Crystal  System  Method  Remark  Sublimation energy at 0 K without ZPE [kJ mol⁻¹]  ΔH_sub(298 K) [kJ mol⁻¹]  D4 London dispersion contribution to the sublimation energy (no vibrations) [kJ mol⁻¹]
the sublimation Cu2(C11H23N2O)2(s) → Cu2(C11H23N2O)2(g) (C11H23N2O has SMILES CC(C)N=C([N-]C(C)C)OC(C)(C)C)  molecular crystal, space group Pbca, 4 formula units per primitive cell  r²SCAN-D4//rev-vdW-DF2  the same calculation in rev-vdW-DF2 missed its lab check on differences between like compounds  148.9  144.8  105.7